Calculated properties

We ran DFT (r2SCAN) on Ge2BiSb3Te8 [Cm] (at 1 GPa) and found that its average volume per atom is 30.2 Å³/atom.

We ran PET-MAD-S 1.6 (machine-learned potential) on Ca2Pb3Sn3 [P-4m2] and found that its average volume per atom is 28.3 Å³/atom.

When Y2ScAlO6 [P-6m2] (at 1.5 GPa) is calculated with DFT (PBEsol), the average volume per atom is 12.4 Å³/atom.

We ran DFT (PBE) on BaNi3Tl6 [Cmcm] and found that its average volume per atom is 24.2 Å³/atom.